First-principles data

Task: estimate the optB88-vdW result for orthorhombic Ta2TiCr3P3 (Amm2, no. 38).
Answer: DOS within ~0.4 eV of E_F 0.594 states/eV per atom and alloy formation enthalpy from the P-62m parent compounds TaCrP and TiCrP -22.52 meV/atom

Q: What does vdW-DF3-opt1 give for neutral Ta on the Mo site (site 1 of 4) in cubic TaMo15 (Pm-3m, no. 221) (simulation box of 32 atoms)?
A: The DOS within ~0.4 eV of E_F is 0.584 states/eV per atom.

Q: What does HSE give for A15 Mo3Ge?
A: The DOS within ~0.4 eV of E_F is 0.400 states/eV per atom.

Task: estimate the rev-vdW-DF2 result for a neutral Sb-on-Y antisite in YNi4Sb2 (P42/mnm) (28-atom cell).
Answer: DOS within ~0.4 eV of E_F 0.798 states/eV per atom

Task: estimate the DFT-LDA result for a Pb-on-Sn substitution (site 2 of 3) in orthorhombic Ca2AgZn3Sn4 (C222, no. 21) (substituted fraction x = 1/12).
Answer: DOS within ~0.4 eV of E_F 0.238 states/eV per atom

Q: What does DFT-LDA give for hexagonal LuCo3B2 (P6/mmm, no. 191)?
A: The DOS within ~0.4 eV of E_F is 0.603 states/eV per atom.

Q: What does GGA-PBEsol give for orthorhombic Ca2AgGa6Sn (C222, no. 21)?
A: The DOS within ~0.4 eV of E_F is 0.257 states/eV per atom.

Q: What does OFR2 give for a Ca-on-Sr substitution in monoclinic SrPtPd2As (C2/m, no. 12) (substituted fraction x = 1/6)?
A: The DOS within ~0.4 eV of E_F is 0.459 states/eV per atom.

Task: estimate the BLYP result for a neutral Si interstitial in Co3Al3Si (R-3m) (28-atom cell).
Answer: DOS within ~0.4 eV of E_F 0.584 states/eV per atom and largest on-site spin moment 0.002 Bohr magnetons

Q: What does r2SCAN+SOC give for Ga substituting for In in Th2Pd2In (P4/mbm) (1 in 6)?
A: The DOS within ~0.4 eV of E_F is 0.645 states/eV per atom.

Q: What does GGA-PBEsol give for a neutral Sn vacancy (10-fold site) in PtNi2Sn4 (R-3m) (28-atom cell)?
A: The DOS within ~0.4 eV of E_F is 0.401 states/eV per atom.

Task: estimate the r²SCAN result for a neutral Ti-on-Co antisite (8-fold site) in Ti2Co4Al3 (P-3m1) (36-atom cell).
Answer: DOS within ~0.4 eV of E_F 0.425 states/eV per atom, spin polarization P close to the Fermi level 33.58 %, net spin magnetic moment per cell 16.59 Bohr magnetons and largest on-site spin moment 1.314 Bohr magnetons

Task: estimate the HISS result for Cl substituting for I (site 2 of 3) in La6Ge3I5 (P-1) (1 in 10).
Answer: DOS within ~0.4 eV of E_F 0.203 states/eV per atom

Task: estimate the r2SCAN+D3(BJ) result for a neutral Se vacancy defect (site 1 of 2) in trigonal Pt2S2SeTe (P3m1, no. 156) (simulation box of 36 atoms).
Answer: DOS within ~0.4 eV of E_F 0.246 states/eV per atom

Q: What does GGA-PBEsol give for VTaNbC3 (P3m1)?
A: The DOS within ~0.4 eV of E_F is 0.411 states/eV per atom, the isotropic shear modulus μ (Hill approximation) is 218.3 GPa, the isotropic Young's modulus in the Voigt–Reuss–Hill (VRH) scheme is 535.1 GPa, the elastic stiffness constant C11 is 602.2 GPa, the elastic stiffness constant C12 is 173.6 GPa and the elastic stiffness constant C13 is 201.6 GPa.

Q: What does HISS give for Ag substituting for Pt in BaPt4Ge12 (Im-3) (1 in 8)?
A: The DOS within ~0.4 eV of E_F is 0.374 states/eV per atom.

Q: What does r²SCAN give for CaNi3PdGa6 (Amm2)?
A: The DOS within ~0.4 eV of E_F is 0.369 states/eV per atom, the isotropic shear modulus μ (Hill approximation) is 47.83 GPa, the isotropic Young's modulus in the Voigt–Reuss–Hill (VRH) scheme is 126.3 GPa, the alloy formation enthalpy from the P-6m2 parent compounds CaPd4Ga6 and CaNi4Ga6 is -1.993 meV/atom, the polycrystalline Poisson's ratio ν (Hill average) is 0.320 and the aggregate compressional wave velocity V_P is 4.956 km s⁻¹.

Task: estimate the optB88-vdW result for a Zr-on-Hf substitution (14-fold site) in monoclinic Hf4NiGe4 (C2/m, no. 12) (substituted fraction x = 1/12).
Answer: DOS within ~0.4 eV of E_F 0.449 states/eV per atom

Task: estimate the GGA-PBEsol result for a neutral O vacancy defect (site 1 of 3) in monoclinic BaRuCoO5 (C2/c, no. 15) (simulation box of 32 atoms) (remark: doubtful: the moment doesn't fit the electron count, so bands are partly filled on this k-mesh).
Answer: DOS within ~0.4 eV of E_F 0.607 states/eV per atom, spin polarization P close to the Fermi level -10.08 %, net spin magnetic moment per cell 6.548 Bohr magnetons and largest on-site spin moment 2.177 Bohr magnetons

Task: estimate the GGA-PBEsol result for neutral Si on the Ti site in hexagonal TiFeSi (P-62m, no. 189) (simulation box of 27 atoms).
Answer: DOS within ~0.4 eV of E_F 0.655 states/eV per atom, spin polarization P close to the Fermi level 8.04 %, net spin magnetic moment per cell 4.641 Bohr magnetons and largest on-site spin moment 0.963 Bohr magnetons

Task: estimate the r²SCAN result for a neutral Si vacancy defect (8-fold site) in monoclinic ZrPtSi2 (P21/m, no. 11) (simulation box of 32 atoms).
Answer: DOS within ~0.4 eV of E_F 0.339 states/eV per atom

Q: What does WC give for a Zn-on-Cu substitution (3-fold site) in monoclinic TiCu3O4 (Cm, no. 8) (substituted fraction x = 1/9) (remark: doubtful: the average over energy may be far from the value at the Fermi level itself, and can even change the other way)?
A: The DOS within ~0.4 eV of E_F is 0.382 states/eV per atom.

Task: estimate the GGA-PBEsol result for V substituting for Nb (14-fold site) in Ta3Nb4Fe (P4/mmm) (1 in 16).
Answer: DOS within ~0.4 eV of E_F 1.097 states/eV per atom, spin polarization P close to the Fermi level 2.24 %, net spin magnetic moment per cell 1.922 Bohr magnetons and largest on-site spin moment 1.070 Bohr magnetons

Task: estimate the HSE result for a Pb-on-Sn substitution (site 1 of 2) in tetragonal Pd12AgSn3 (P4/mmm, no. 123) (substituted fraction x = 1/6).
Answer: DOS within ~0.4 eV of E_F 0.441 states/eV per atom

Q: What does optPBE-vdW give for orthorhombic ScZrCu10 (Pmmm, no. 47)?
A: The DOS within ~0.4 eV of E_F is 0.658 states/eV per atom.

Q: What does MS-PBEl give for a neutral Ir vacancy defect in tetragonal W2IrRh (I4/mmm, no. 139) (simulation box of 32 atoms)?
A: The DOS within ~0.4 eV of E_F is 0.564 states/eV per atom.

Task: estimate the GGA-PBEsol result for monoclinic Co3CuAu5In6 (Cm, no. 8) (two widely spaced dopants).
Answer: DOS within ~0.4 eV of E_F 0.777 states/eV per atom, spin polarization P close to the Fermi level -39.87 %, largest on-site spin moment 0.899 Bohr magnetons and energy change ΔE on forming the pair from isolated defects 0.037 eV

Q: What does HSE12 give for a neutral Ca vacancy (13-fold site) in Ca2Pd3Sn2 (R3m) (28-atom cell) (remark: doubtful: the cell, or its vacuum, may be too small for this result)?
A: The DOS within ~0.4 eV of E_F is 0.386 states/eV per atom.

Q: What does rVV10 give for a neutral Mo vacancy defect (site 1 of 2) in orthorhombic TaNbMo2S8 (Pmm2, no. 25) (simulation box of 24 atoms)?
A: The DOS within ~0.4 eV of E_F is 0.715 states/eV per atom.

Task: estimate the HSE result for a neutral Ru-on-Mg antisite (site 2 of 3) in Mg3Ru (I4/mmm) (32-atom cell).
Answer: DOS within ~0.4 eV of E_F 0.435 states/eV per atom

Task: estimate the HSE result for orthorhombic Au6Sn3Bi (Cmc21, no. 36).
Answer: DOS within ~0.4 eV of E_F 0.285 states/eV per atom

Task: estimate the rev-vdW-DF2 result for Sn2Te3 (C2/m).
Answer: DOS within ~0.4 eV of E_F 0.550 states/eV per atom